Calculated properties

1. Si-O hydrolysis aided by H2NCH2CH2NH2 (aqueous, SiO2 modeled as the cluster Si(OSiH3)2(OH)-OSiH3), 3 additional explicit H₂O, etchant at 1 mol L⁻¹, associative reaction path: r2SCAN-D4/SMD//B3LYP-D4 (remark: this method missed its lab check; in ωB97M-V/SMD it lies below a neighboring minimum, so is no barrier from that side) relative free energy of the second transition structure (H transfer) at 25 °C, with the sum of the isolated reactants set to zero 25.7 kJ/mol
2. the gas-phase silylation Ti(CH3)Cl3 + SiH4 → Ti(SiH3)Cl3 + CH4: transition-state theory with Eckart tunneling on PW6B95-D3(BJ)//ωB97X-D3(BJ) (remark: not checked against measurements) log10 k_HPL at 100 °C (k in cm³/molecule/s) -29.1, log10 k_HPL at 200 °C (k in cm³/molecule/s) -25.7, log10 k_HPL at 300 °C (k in cm³/molecule/s) -23.5, log10 k_HPL at 400 °C (k in cm³/molecule/s) -21.9
3. cubic RuAl (ruthenium aluminide) (space group Pm-3m), phosphorus-for-ruthenium substitution (P_{Ru}): DFT (r2SCAN) (remark: not checked against measurements) E_f − E_f,min for P sites, Ru-rich limit bounded by zero native defect formation energy 3.14 eV, E_f − E_f,min for P sites, Al-rich limit bounded by zero native defect formation energy 1.24 eV, defect formation energy relative to the lowest-energy P site, with chemical potentials halfway between their extremes 2.19 eV
4. In-Ga-Zn oxide (amorphous, 5:1:6 metal atomic ratio), O atom (neighbours Zn at 1.94 Å (which has 3 O), In at 2.09 Å (6 O), In at 2.16 Å (6 O); 3.1 Å from the defect) at an O vacancy (charge 0; the missing O was bonded to 1 In, 1 Ga and 1 Zn; nearest metals Zn at 1.5 Å, Ga at 1.7 Å, In at 2.7 Å, Zn at 3.2 Å and Zn at 3.4 Å), 1 eV broadening applied, energy calibrant: measured ZnO peak: r2SCAN with half a core hole (remark: not checked against measurements; a learned potential made the glass; it may ionize in a larger cell) O K-edge absorption cross section at the 1st of 4 peaks 0.70 Mb, O K-edge XAS peak cross-section (peak 2 of 4) 0.70 Mb, O K-edge NEXAFS cross section at the 3rd of 4 maxima 1.05 Mb, σ_peak (O K-edge, peak 4 of 4) 0.44 Mb
5. wurtzite GaN with Sc on 8.33% of the cation sites, (0001) film at -1% biaxial strain, one quasi-random Ga44Sc4N48 cell: r2SCAN+rVV10 (remark: not checked against measurements) squared thickness-mode coupling factor k_t² 1.8 %
6. orthorhombic Rb2Zn5Sb4 (space group Cmcm), r2SCAN-optimized geometry with lattice parameters b < a < c: LAK + Boltzmann transport with a constant mean free path (remark: not checked against measurements; without dispersion, so weakly bound layers or chains may lie too far apart; its Fermi surface is small, so slight doping could change this greatly; it has a gap, or nearly one, in some functional, so may be no metal) Δρ_⊥/ρ_0 (orbital, averaged over three axes, Bλ = 100 T·nm) 7.5 %, Δρ_⊥/ρ_0 (orbital, averaged over three axes, Bλ = 1000 T·nm) 370 %, orbital Δρ/ρ (B ∥ I, three-axis average, Bℓ = 100 T nm) 0.29 %, orbital Δρ/ρ (B ∥ I, three-axis average, Bℓ = 1000 T nm) 1.6 %
7. amorphous phase of InGaZnO4 (3 K/ps quench), In atom (bonded to 7 O; 3.68 Å from the defect) at interstitial H (charge -1; as H on metal; nearest metals Zn at 1.8 Å, Zn at 2.0 Å, Ga at 2.0 Å, Ga at 2.8 Å and Zn at 3.1 Å): LAK on r2SCAN geometries (remark: such values missed their lab check, which had only other elements; a learned potential made the glass; usually not the lowest form at this charge) ¹¹⁵In quadrupolar coupling constant C_Q 153 MHz
8. B4 zinc(II) oxide, molybdenum-for-zinc substitution (Mo_{Zn}), q = +4: DFT (r2SCAN) distance of the molybdenum atom from its nominal lattice position 0.04 Å
9. added aluminum atom in amorphous SiO2 with OH/Si = 1/6, mean of per-cell minimum-energy sites: HSE06 on r2SCAN geometries (remark: not checked against measurements; the glass is a bond-switching model) (+3/+1) transition level above the valence band 1.84 eV
10. gaseous Mo(EtCp)(NO), name: (ethylcyclopentadienyl)(nitrosyl)molybdenum: binary-encounter-Bethe (BEB) theory on Hartree-Fock orbitals with an ωB97M-V threshold (remark: not checked against measurements; its ionization threshold is unsure; Hartree-Fock's electronic state may differ from DFT's; a ground state's spin is unsure) maximum total ionisation cross section by electron impact 23.2 Å², incident electron energy at maximum ionization cross section 78 eV
11. a single Co adatom on Al(111), unreacted with the surface: r2SCAN+rVV10 (remark: this method missed its lab check) energy required to remove the adatom from the surface to vacuum as a free atom 3.16 eV
12. amorphous SiO2 with 4.1 OH/nm², reaction [CH3O3S]* + MoCl5 → Cl* + [CH3O3S]MoCl4 at a full inhibitor layer of methanesulfonic acid (bound by MeSO3H + OH* → CH3SO3* + H2O; 3.4 per nm²), 1.45 nm² of surface per supercell: rev-vdW-DF2//r2SCAN+rVV10 (remark: not checked against measurements; a structure isn't fully relaxed; from a constrained structure, not a true saddle; one patch of a glass that a learned potential made; the slab has a lower form) transition-state level, with the zero of energy at the separated reactants 0.52 eV, activation barrier relative to the adsorbed state 1.13 eV
13. otherwise H-covered (11-20) surface of 4H-SiC, reaction NH3(g) → NH2* + H* (dissociative adsorption; NH2 goes to the Si atom and H to the C atom) at two bonded surface atoms (bare Si and bare C), slab model with a 1.07 nm² lateral cell: r2SCAN+rVV10 Bader charge on the reacting C atom in the transition state -2.71 e, Bader charge on the reacting Si atom in the transition state 2.96 e, Bader charge on the reacting N atom in the transition state -1.41 e, Bader charge on the reacting H atom in the transition state 0.42 e
14. tetragonal GeSi3 (space group P-4m2), zinc interstitial defect (Zn_{i}), ordered phase of the alloy: r2SCAN with HSE06 band edges (remark: a further charge may be stable; a charge may not be stable; a lower state may be missing; this method missed its lab check) maximum stable charge state 2 e
15. bixbyite indium sesquioxide (space group Ia-3), calcium-for-indium substitution (Ca_{In}), In(C2) site, q = -1, without phonon-carrier scattering, n_def = 1e20 cm⁻³: PBEsol (partly with r2SCAN force constants) + T-matrix and Boltzmann transport (remark: the same calculation in r2SCAN missed its lab check on dopants that give free carriers; the defect's scattering is probably a little low) lattice thermal conductivity κ_L at 200 K 20.6 W/m·K, lattice thermal conductivity κ_L at 400 K 8.92 W/m·K, lattice thermal conductivity κ_L at 600 K 5.95 W/m·K
16. CoBr(CO)⁺ → CoBr⁺ + CO (gas phase): ωB97M-V//ωB97X-D3(BJ) (remark: not checked against measurements) dissociation energy at 0 K 1.49 eV
17. clean (100) surface of silicon with p(2×2) ordering of buckled dimers, C atom (in C4H13N2Si; bonded to 3 H and N; C-N 1.49 Å; one of 3 alike) of reacted SiH(NMe2)3 (split into C4H13N2Si (on Si) and C2H6N (on Si)), θ = 0.85 nm⁻²: PBEsol ΔSCF on r2SCAN+rVV10 geometries (remark: its lab check passed, but had no case like this; other products may be lower) binding energy E_b of the carbon 1s level with respect to the vacuum level of the surface without adsorbates (calibrated to one measured line) 291.30 eV
18. bromellite (beryllia), molybdenum interstitial defect (Mo_{i}): r2SCAN with HSE06 band edges (remark: a lower state may be missing; less sure for a partly filled d or f shell; an unsure finite-size correction; the carriers may be the host's own; a charge may not be stable; the host's gap may be too narrow; the guest may have taken a host atom's site) (+5/+4) transition level above the valence band 0.76 eV, (+5/+4) transition level below the conduction band 8.81 eV
19. surface reaction MoO2(C2H5)Br(ads) + H(ads) → MoO2Br(ads) + C2H6(ads) on Mo(110): rev-vdW-DF2 (remark: this method puts whole depositions too far uphill) reaction energy for separately adsorbed reactants and products 0.53 eV
20. hexagonal ScRu2 (space group P63/mmc): DFT (r2SCAN) lattice parameter a 5.095 Å, unit-cell edge length c 8.611 Å; vs experiment: a = 5.195, c = 8.525 Å (MgZn2 type (C14))
21. In-Ga-Zn oxide (amorphous, 4:1:1 metal atomic ratio), O atom (bonded to 3 In; 2.69 Å from the defect) at an O vacancy holding one H (charge +1; as H on metal; the missing O was bonded to 2 In and 1 Ga; nearest metals In at 2.0 Å, In at 2.2 Å, Ga at 2.9 Å, In at 3.3 Å and In at 3.9 Å): DFT (r2SCAN) (remark: such values missed their lab check; a learned potential made the glass; includes a lasting rearrangement of the glass) ¹⁷O C_Q 3.44 MHz, EFG asymmetry parameter η 0.65
22. gas-phase reaction AsH2(tBu) → AsH(tBu) + H: a collision-limit estimate on ωB97M-V//PBE0-D3(BJ) (remark: not checked against measurements) upper-bound log10 k(p→∞) at 200 °C, with k in s⁻¹ -16.9, upper-bound log10 k(p→∞) at 300 °C, with k in s⁻¹ -11.0, upper-bound log10 k(p→∞) at 400 °C, with k in s⁻¹ -6.9
23. 4.5×10²⁰ cm⁻³ P-doped SiC (polytype 3C, F-43m, Si-site dopant fraction 0.926%), periodic dopants in charge state q = 0, undoped lattice parameters from r2SCAN, w/o SOC: DFT (r2SCAN) (remark: not checked against measurements) E_F − E_CBM 0.299 eV
24. Ge(110) slab with H atoms on the remaining surface sites, band of the Ge-Si stretch of SiH2 bonded to C and Ge (one mode per cell) at the reacting site after the step SiH3CH3(g) → SiH2CH3* + H* (at two bonded surface atoms (bare Ge and bare Ge)), computational cell 1.4 nm² in area: DFT-PBEsol (remark: the product may have lower forms) ω_harm 329 cm^-1
25. gas-phase dissociative ionization e⁻ + BBr3(NCMe) → BBr3⁺ + MeCN + 2 e⁻, NCMe: acetonitrile: ωB97M-V//ωB97X-D3(BJ) (remark: not checked against measurements) thermochemical threshold E_th(0 K) 10.83 eV
26. B-tantalum(V) oxide, iron interstitial defect (Fe_{i}), at the chemical-potential limit giving the lowest formation energy, Δμ(Fe) = 0 eV (elemental reference): r2SCAN with HSE06 band edges (remark: a lower state may be missing; an unsure finite-size correction; not checked against measurements) defect formation energy ΔH_D,q (q = +5, E_F = E_V) -10.57 eV
27. gaseous CF3CF=CH2⁺, doublet, cation of: 2,3,3,3-tetrafluoropropene: ωB97X-D3(BJ) stockholder (Hirshfeld) charge on the CH2 group 0.46 e, lowest Hirshfeld charge on any C atom not bonded to H 0.23 e, maximum Hirshfeld charge q of an individual C atom lacking a bond to H 0.25 e, least positive Hirshfeld partial charge among the fluorine atoms -0.02 e, highest q_Hirshfeld among the F atoms 0.11 e, Hirshfeld N_α − N_β for the CH2 group 0.54
28. clean Si(001)-2×1 with one Ga atom just underneath the site, reaction SiH2Cl2(g) → SiHCl2* + H* (dissociative adsorption) at the two atoms of one dimer (bare Si and bare Si), slab model with a 2.36 nm² lateral cell: RPBE//r2SCAN+rVV10 (remark: r2SCAN+rVV10 missed its lab check on barriers) E_a from the adsorbed state 0.20 eV, ΔE‡ measured from the infinitely separated reactants 0.39 eV, reverse barrier height E_b,rev 1.95 eV, effective energy barrier (largest climb from any state to any later state on the path) 0.39 eV
29. orthorhombic NaTl (sodium thallide) (space group Cmcm), r2SCAN-optimized geometry, lattice parameters a > b > c: r2SCAN + SOC ρλ along the a axis at constant λ 48.4 ×10⁻¹⁶ Ω m², (ρ₀λ)_b, constant mean free path 21.1 ×10⁻¹⁶ Ω m², product of bulk resistivity and electron mean free path for current along c, with constant mean free path 21.3 ×10⁻¹⁶ Ω m², resistivity scaling figure of merit ρλ (constant-λ approximation, from orientation-averaged σ) 26.1 ×10⁻¹⁶ Ω m²
30. pristine W(110), surface W atom (bonded to 10 W, and to C of the adsorbate; 0.1 Å above the adsorbate-free surface's top heavy atom) beside intact adsorbed MeCHO, θ = 0.88 nm⁻²: r2SCAN on r2SCAN+rVV10 geometries ground-state q_Bader(W) 0.17 e, Bader atomic charge q(W) in the core-hole final state, hole charge counted -0.40 e
31. hexagonal ZrB2 (zirconium diboride) (space group P6/mmm), ruthenium diffusing interstitially: optB86b-vdW on r2SCAN geometries (remark: not checked against measurements) in-plane migration barrier, (001) plane 2.32 eV, migration barrier in all three dimensions 2.87 eV, energy cost of the true interstitial over the most stable form, where it replaces a host atom on its site 1.87 eV, diffusion barrier between interstitial sites, excluding paths that rest on a host atom's site 0.44 eV
32. H2O2-mediated cleavage of the Ti–N bond in aqueous solution (O–O bond preserved, oxidised titanium nitride surface modelled as a Ti(OH)3-NH2 cluster), 3 extra explicit H2O, [etchant] = 1 M, incoming ligand coordinates to the metal first: ωB97M-V/SMD//B3LYP-D4 (remark: this method missed its lab check; includes the metal's uptake of water; the metal may hold too few waters) third-intermediate free energy relative to infinitely separated reactants (non-water ligand added to the metal, bond still intact, T = 25 °C) -53.7 kJ/mol, Gibbs free energy change at 25 °C on going from the separated reactants to transition state 4 (breaking of the Ti-N bond) -0.3 kJ/mol, ΔG(separated reactants → product complex) at 25 °C -45.1 kJ/mol